| compound | system | method | remark | result |
|---|---|---|---|---|
| otherwise clean GaP(110) | reaction AsH2* → AsH* + H* (decomposition of an adsorbed fragment; the group's H moves to a surface P atom that is three or more bonds from its site, and its As atom bonds to a surface P atom that is three or more bonds from its site) at two bonded surface atoms (Ga-AsH2 and P-H), periodic cell with a 1.25 nm² cross section | transition-state theory on RPBE//r2SCAN+rVV10 | r2SCAN+rVV10 missed its lab check on barriers; the saddle may be that of another motion | decimal log of the per-second rate constant for surmounting the reaction barrier at 400 °C 2.0; decimal log of the per-second rate constant for surmounting the reaction barrier at 550 °C 4.0; decimal log of the per-second rate constant for surmounting the reaction barrier at 700 °C 5.4 |
| Ge(100)-(2×1), with one H on each dimer atom | etch step (*Ge)2(*GeH)GeH + H2O(g) → (*Ge)2GeH(OH) + *GeH2 (H2O breaking the Ge-Ge dimer bond), 1.28 nm² cell | transition-state theory on rev-vdW-DF2//r2SCAN+rVV10 | r2SCAN+rVV10 missed its lab check on barriers | log10 of the rate constant in s⁻¹ for reaction from the adsorbed state at 25 °C -8.4; log10 of the rate constant in s⁻¹ for reaction from the adsorbed state at 250 °C 0.2 |
| OH-terminated α-cristobalite SiO$_{2}$(101) with 4.9 OH nm⁻² as single silanols | reaction O-GeCl3* + NH3 → O-GeCl2(NH2)* + HCl (co-reactant's ligand exchange; following O-H* + GeCl4 → O-GeCl3* + HCl; the grafted Ge is bonded to one O of the surface), periodic cell with a 1.63 nm² cross section | transition-state theory on HSE06-D3(BJ)//r2SCAN+rVV10 | r2SCAN+rVV10 missed its lab check on barriers; the products lie above the transition state | log10 of the rate constant (s⁻¹) for reaction from the adsorbed state at 300 °C 7.8; log10 of the rate constant (s⁻¹) for reaction from the adsorbed state at 400 °C 8.5 |
| hydroxylated α-Al$_{2}$O$_{3}$(0001) with 15.3 bridging OH per nm² | reaction O-H* + In(NMe2)3 → O-In(NMe2)2* + HNMe2 (first ligand exchange), periodic cell with a 1.37 nm² cross section | transition-state theory on RPBE//r2SCAN+rVV10 | r2SCAN+rVV10 missed its lab check on barriers; a barrierless path may exist | log10 of the rate constant (s⁻¹) for reaction from the adsorbed state at 100 °C 3.8; log10 of the rate constant (s⁻¹) for reaction from the adsorbed state at 200 °C 5.7 |